{"compound": "cubic ordered Mo3Sb0.5As0.5", "space_group": "Pm-3", "method": "WC", "remark": "doubtful: it includes the strain energy of another functional's geometry", "excess enthalpy over a mechanical mixture of Pm-3n Mo3As and Pm-3n Mo3Sb [meV per atom]": 22.49}